Simulation summary

rev-vdW-DF2//r2SCAN+rVV10 run on Si(100)-2×1 with the dangling bond of every dimer atom saturated by one H, etch step (*O)2(*SiH)SiF + HF(g) + H2O(g) → (*O)(*SiH)SiF2 + *OH + H2O(g) (HF breaking the Si-O back bond, with H2O as the proton's relay; O inserted in two of its back bonds), in-plane cell area of 1.18 nm² (remark: not checked against measurements) finished: simultaneous adsorption energy of both reactant molecules (below zero when bound) = -0.83 eV, reaction energy ΔE_r (free reactants → free products) = -0.58 eV, E(adsorbed products) − E(separated reactants) = -0.87 eV, desorption energy E_des of the volatile product = 0.29 eV